Na2LiInP2 in Ibam by r²SCAN shifted to the HSE06 gap -> n(0) 2.73, ε∞ 7.46, index of refraction at 589 nm 3.22, long-wavelength refractive-index anisotropy 0.178, refractive-index anisotropy at 589 nm 0.283, photon energy hν at the 1 per micron onset of direct absorption 1.96 eV
orthorhombic La2BiAsO6 in Cmc2_1 by r²SCAN shifted to the HSE06 gap -> n(0) 2.08, ε∞ 4.31, index of refraction at 589 nm 2.13, long-wavelength refractive-index anisotropy 0.047, refractive-index anisotropy at 589 nm 0.051, Abbe no. 25
K2Y2PaSe6 in C2/m by r²SCAN+rVV10 shifted to the HSE06 gap -> n(0) 2.18, ε∞ 4.77, index of refraction at 589 nm 2.39, long-wavelength refractive-index anisotropy 0.172, refractive-index anisotropy at 589 nm 0.343, photon energy hν at the 1 per micron onset of direct absorption 2.14 eV
orthorhombic MgFe2F6 in Pnnm by r²SCAN+U shifted to the HSE06 gap -> n(0) 1.47, ε∞ 2.15, index of refraction at 589 nm 1.48, long-wavelength refractive-index anisotropy 0.023, refractive-index anisotropy at 589 nm 0.024, Abbe no. 72